Simulation summary

According to PET-OMat-S (machine-learned potential), a neutral Si vacancy (V(Si)) in Y₃NiGa₃Si₂ (space group P31m) (27-atom supercell, referenced to the pure elements) has a defect formation energy of 1.5 eV.
At the PBEsol level, Fe substituting for Ir in Sr2IrCoSi2 (space group P-4m2) (1 in 4) shows a DOS within ~0.4 eV of E_F of 0.584 states/eV per atom.
According to r²SCAN+SOC, WAs₄ (space group C2/c) has a DOS within ~0.4 eV of E_F of 0.249 states/eV per atom.
At the PET-OMAD-S+D3(BJ) (machine-learned potential) level, Te incorporated on the Se sublattice (Te(Se)) (site 5 of 5) in TiPt₃S₃Se₅ (space group Cm) (substituted fraction x = 1/10) (remark: doubtful: it relaxed to a cell whose proportions differ from the given one's by over 8%) shows an energy of substitution of 0.3 eV.